Calculated properties

[PBEsol on r²SCAN+rVV10 geometries] free-standing (001) slab of monoclinic (P21/c) Hf0.5Zr0.5O2 with 6 cation layers, Hf and Zr in alternate planes, 2×1 cell, bare, doped with 2 Nd for Hf and 1 O vacancy per 53 Å² cell, dopants in the middle layers (remark: not checked against measurements): E_sol(Nd), hexagonal Nd2O3 consumed, monoclinic HfO2 released = 0.363 eV per Nd